{"compound": "Al₆AuCuY₂", "space_group": "P4mm", "method": "r2SCAN", "remark": "metallic, and in good metals electrons carry most of the heat", "Wiedemann–Franz electronic thermal conductivity at 300 K [W/m·K]": 47, "K/G": 2.03, "longitudinal wave speed c_L [km/s]": 5.47, "shear wave velocity [km/s]": 2.99, "average sound velocity [km/s]": 3.33, "Debye temperature [K]": 373, "glass limit of κ_lat [W/m·K]": 0.90}
{"compound": "MgCd3O4", "space_group": "Cmmm", "method": "r2SCAN", "avg. Bader charge (Mg) [e]": 1.76, "avg. Bader charge (Cd) [e]": 1.24, "avg. Bader charge (O) [e]": -1.37}
{"compound": "C₁₀H₂₀O₂Si", "space_group": "P1̄", "method": "r2SCAN+rVV10", "m_e* (DOS) [m₀]": 1.4, "effective conduction band density of states (300 K) [cm^-3]": 4.4e+19, "energy separation to the next conduction band [eV]": 0.41, "hole effective mass m_p* [m₀]": 4.8, "density of states effective mass of holes [m₀]": 8.3, "hole effective density of states (Nv) at 300 K [cm^-3]": 6e+20}
{"compound": "GaNiSr₂Zn₆", "space_group": "R3̄m", "method": "r2SCAN", "nearest-neighbour bond length d(Ni–Zn) [Å]": 2.32, "nearest-neighbour bond length d(Zn–Ga) [Å]": 2.55, "nearest-neighbour bond length d(Sr–Zn) [Å]": 3.33}
{"compound": "Ba2Pa2O7", "space_group": "Imma", "method": "r2SCAN shifted to the HSE06 gap", "direct absorption onset at α = 1 μm⁻¹ [eV]": 5.39, "calculated onset energy in excess of the band gap E_g [eV]": 0.58, "direct absorption onset at α = 10 μm⁻¹ [eV]": 6.02, "direct optical absorption coefficient α at λ = 589 nm [per μm]": 0.00, "ideal solar cell efficiency η (thickness L = 0.5 μm, direct absorption) [%]": 0.0}
{"compound": "Ba₃O₉ScTa₂", "space_group": "P3̄m1", "method": "r2SCAN", "shear elastic modulus [GPa]": 99.1, "Young modulus [GPa]": 249, "Poisson's ratio ν": 0.26, "crystallographic density D_x [g/cm3]": 7.67, "K [GPa]": 170, "A_U": 0.04}
{"compound": "Ru₃Sc₄Si", "space_group": "P4/mmm", "method": "r2SCAN", "spectral extent of optical hyperbolicity [eV]": 0.08, "average imaginary part of the interband relative permittivity (800–2500 nm)": 19}
{"compound": "Al₄BaPd₂Sr", "space_group": "Amm2", "method": "r2SCAN", "ω_p [eV]": 3.84, "r.m.s. Fermi speed [×10⁵ m/s]": 5.68, "λ × ρ_0 [×10⁻¹⁶ Ω m²]": 20.0, "minimum plasma frequency [eV]": 3.16, "ħω_p (max) [eV]": 4.25, "ρ × λ (best axis) [×10⁻¹⁶ Ω m²]": 17.4}
{"compound": "Ca₃Ir₂Zn₃", "space_group": "Cmcm", "method": "r2SCAN", "volume-normalized absorption cross section of a small nanosphere in water (400–700 nm) [μm²/μm³]": 18, "volume-normalized absorption cross section of a small nanosphere in water (700–1350 nm) [μm²/μm³]": 5.6}
{"compound": "ThAs2", "space_group": "Pnma", "method": "r2SCAN", "ρλ product along the least favorable axis [×10⁻¹⁶ Ω m²]": 515}
{"compound": "Mg4Rh3Pt", "space_group": "I4/mmm", "method": "r2SCAN", "ρλ product along the least favorable axis [×10⁻¹⁶ Ω m²]": 10.5}
{"compound": "K2WF6", "space_group": "P42/mnm", "method": "r2SCAN+U shifted to the HSE06 gap", "long-wavelength index of refraction": 1.45, "electronic part of the relative permittivity (ε_el)": 2.10, "index of refraction n for 589 nm light": 1.46, "birefringence in the long-wavelength limit": 0.008, "birefringence (λ = 589 nm)": 0.009, "direct absorption onset at α = 1 μm⁻¹ [eV]": 6.35}
{"compound": "In₉Sc₂Y", "space_group": "P4/mmm", "method": "r2SCAN", "shear elastic modulus [GPa]": 25.8, "Young modulus [GPa]": 68.1, "Poisson's ratio ν": 0.32, "crystallographic density D_x [g/cm3]": 7.19, "K [GPa]": 62.8, "A_U": 0.04}
{"compound": "AgCs₂I₆Pu", "space_group": "C2/m", "method": "r2SCAN+U", "nearest-neighbour bond length d(Ag–I) [Å]": 3.00, "nearest-neighbour bond length d(Pu–I) [Å]": 3.10, "nearest-neighbour bond length d(Cs–I) [Å]": 4.01}
{"compound": "Ag2CuF6", "space_group": "P21/c", "method": "r2SCAN+U", "mean Bader atomic volume of silver [Å³]": 15.6, "mean Bader atomic volume of copper [Å³]": 9.6, "mean Bader atomic volume of fluorine [Å³]": 13.8}
{"compound": "BaCr₂O₈Zn", "space_group": "R3̄", "method": "HSE06", "calculated electronic band gap [eV]": 4.11}
{"compound": "TaVNi", "space_group": "Imma", "method": "r2SCAN", "mean Bader atomic volume of tantalum [Å³]": 16.2, "mean Bader atomic volume of vanadium [Å³]": 11.2, "mean Bader atomic volume of nickel [Å³]": 13.9}
{"compound": "CdF₉Ni₂Tl₃", "space_group": "P3̄m1", "method": "r2SCAN+U", "nearest-neighbour bond length d(Ni–F) [Å]": 2.01, "nearest-neighbour bond length d(Cd–F) [Å]": 2.22, "nearest-neighbour bond length d(Tl–F) [Å]": 2.93}
{"compound": "Ta2RuPdSn2", "space_group": "I-42d", "method": "r2SCAN", "5d-projected electron count per Ta site in the occupied bands": 3.8, "occupied Ta 5d band centre relative to the VBM [eV]": -1.91, "4d-projected electron count per Ru site in the occupied bands": 7.4, "occupied Ru 4d band centre relative to the VBM [eV]": -2.31, "4d-projected electron count per Pd site in the occupied bands": 9.1, "occupied Pd 4d band centre relative to the VBM [eV]": -4.19}
{"compound": "Ca₄MnN₄", "space_group": "Pnma", "method": "r2SCAN", "hole mass parallel to the c-axis [m₀]": 3.8, "m_h* (∥ a) [m₀]": 13, "effective hole mass parallel to b [m₀]": 22}
{"compound": "Co₃F₅O", "space_group": "P1̄", "method": "r2SCAN+U shifted to the HSE06 gap", "long-wavelength index of refraction": 1.82, "electronic part of the relative permittivity (ε_el)": 3.30, "index of refraction n for 589 nm light": 1.95, "birefringence in the long-wavelength limit": 0.485, "birefringence (λ = 589 nm)": 0.745, "direct absorption onset at α = 1 μm⁻¹ [eV]": 2.65}
{"compound": "Gd(IO3)3", "space_group": "P21/c", "method": "r2SCAN", "mean Bader atomic volume of gadolinium [Å³]": 14.1, "mean Bader atomic volume of iodine [Å³]": 17.6, "mean Bader atomic volume of oxygen [Å³]": 15.2}
{"compound": "C11H11ClN2O", "space_group": "P21", "method": "r2SCAN+rVV10", "mean Bader atomic volume of carbon [Å³]": 9.7, "mean Bader atomic volume of hydrogen [Å³]": 5.6, "mean Bader atomic volume of oxygen [Å³]": 16.6, "mean Bader atomic volume of nitrogen [Å³]": 13.6, "mean Bader atomic volume of chlorine [Å³]": 30.2}
{"compound": "Pd₉Sn₂Ta", "space_group": "P4/mmm", "method": "r2SCAN", "volume per atom [Å^3/atom]": 15.8}
{"compound": "Al₄GeO₈", "space_group": "C2/m", "method": "r2SCAN shifted to the HSE06 gap", "RI at 589 nm (almost normal to the bc plane)": 1.70, "refractive index n for 589 nm light polarised at 7° to the c axis": 1.71, "refractive index n_b at 589 nm": 1.73}
{"compound": "Ag₃CuHf₂", "space_group": "P4mm", "method": "r2SCAN", "bulk modulus [GPa]": 134}
{"compound": "HfMnRh₂", "space_group": "P4/mmm", "method": "r2SCAN", "Fermi-level density of states [per eV per atom]": 0.25}
{"compound": "NpSe₃SnTl", "space_group": "P2₁/m", "method": "r2SCAN+rVV10", "electric field gradient V_zz at Tl [×10²¹ V/m²]": 11.5, "asymmetry parameter of the electric field gradient at Tl": 0.65, "electric field gradient V_zz at Sn [×10²¹ V/m²]": -9.61, "asymmetry parameter of the electric field gradient at Sn": 0.65}
{"compound": "Ba₃BeCl₁₈Zr₆", "space_group": "R3̄c", "method": "r2SCAN+rVV10", "m_h* (ab plane) [m₀]": 22, "hole mass parallel to the c-axis [m₀]": 13}
{"compound": "Cl₄EuZn", "space_group": "I4₁/a", "method": "r2SCAN+rVV10", "5d-projected electron count per Eu site in the occupied bands": 0.8, "occupied Eu 5d band centre relative to the VBM [eV]": -5.65, "4f-projected electron count per Eu site in the occupied bands": 7.0, "occupied Eu 4f band centre relative to the VBM [eV]": -0.04, "3d-projected electron count per Zn site in the occupied bands": 9.9, "occupied Zn 3d band centre relative to the VBM [eV]": -8.79}
{"compound": "Y2RhGe3", "space_group": "Pmm2", "method": "r2SCAN", "ΔH_f [eV per atom]": -0.84}
{"compound": "MoRhTi₂", "space_group": "P4/mmm", "method": "r2SCAN", "unsigned quadrupole coupling constant (QCC) of Mo [MHz]": 4.53, "highest nuclear quadrupole resonance frequency of molybdenum [MHz]": 1.36, "electric field gradient V_zz at Rh [×10²¹ V/m²]": -6.48, "asymmetry parameter of the electric field gradient at Rh": 0.00}